Calculated properties

According to BLYP, a neutral sulfur monovacancy (next to 3 Cd and 3 Sn) in Cd2SnS3 (P-3m1) (24-atom simulation cell, with respect to the elemental phases) (remark: doubtful: it includes the strain energy of another functional's geometry) has a defect formation energy of 1.77 eV.